According to r2SCAN, Ba3 Eu1 O9 Pa2 in C2 has an abs(m_spin) on Eu (SOC) of 6.50 Bohr magnetons and a total spin moment (SOC included) of 6.92 μB per formula unit. According to r2SCAN, BaMg3Au in Pm-3m has an abs(m_spin) on Ba (SOC) of 0.22 Bohr magnetons and a total spin moment (SOC included) of 0.99 μB per formula unit. According to r²SCAN+U+rVV10, Cl6 Ir1 Ni1 Rb1 in P312 has an abs(m_spin) on Ni (SOC) of 1.68 Bohr magnetons and a total spin moment (SOC included) of 2.00 μB per formula unit. At the r2SCAN level, Ba1 Ir1 Ni2 in R-3m shows an abs(m_spin) on Ni (SOC) of 0.33 Bohr magnetons, an abs(m_spin) on Ir (SOC) of 0.33 Bohr magnetons and a total spin moment (SOC included) of 0.86 μB per formula unit. At the r²SCAN+U level, CuNiPuO6 in P42nm shows an abs(m_spin) on Cu (SOC) of 0.92 Bohr magnetons, an abs(m_spin) on Ni (SOC) of 1.50 Bohr magnetons, an abs(m_spin) on Pu (SOC) of 1.32 Bohr magnetons, an abs(m_spin) on O (SOC) of 0.20 Bohr magnetons and a total spin moment (SOC included) of 1.00 μB per formula unit. According to r2SCAN, Ir1 Ti8 V2 in C2/m has an abs(m_spin) on V (SOC) of 1.82 Bohr magnetons. According to r2SCAN, Ac2 Cu1 O4 in I4/mmm has an abs(m_spin) on Cu (SOC) of 0.50 Bohr magnetons. At the r2SCAN level, Ga1 Ni1 Pt2 in P4/mmm shows an abs(m_spin) on Ni (SOC) of 0.68 Bohr magnetons and a total spin moment (SOC included) of 0.84 μB per formula unit.